Task: estimate the PET-OMat-S (machine-learned potential) result for a neutral vacancy on the indium sublattice (VIn) (12-fold site) in monoclinic Rh$_2$In$_5$ (C2/m) (28-atom supercell, Rh-rich conditions).
Answer: ΔE$_f$ 0.63 eV

Task: estimate the MACE-MPA-0 (machine-learned potential) result for a neutral rhodium-on-magnesium antisite defect (RhMg) in hexagonal Mg$_2$RhGa (P6$_3$/mmc) (vs. pure elements, 32 atoms/cell).
Answer: ΔE$_f$ -0.34 eV